DFT results

| crystal | symmetry | theory | phonon free energy Fph(50 K) [meV/atom] | phonon free energy Fph(100 K) [meV/atom] | phonon free energy Fph(200 K) [meV/atom] | phonon free energy Fph(298 K) [meV/atom] | phonon free energy Fph(600 K) [meV/atom] | phonon free energy Fph(1000 K) [meV/atom] |
|---|---|---|---|---|---|---|---|---|
| Ba4Mn3TiO12 | R-3m | r2SCAN+U | 62 | 60 | 50 | 32 | -58 | -235 |
| Cu2CdSnTe3Se | Cm | r2SCAN+rVV10 | 21 | 14 | -14 | -53 | -217 | -494 |
| La3GaOS5 | Pnma | r²SCAN | 37 | 33 | 17 | -10 | -135 | -359 |
| Rb3BS3 | P21/c | r2SCAN+rVV10 | 38 | 32 | 7 | -27 | -173 | -424 |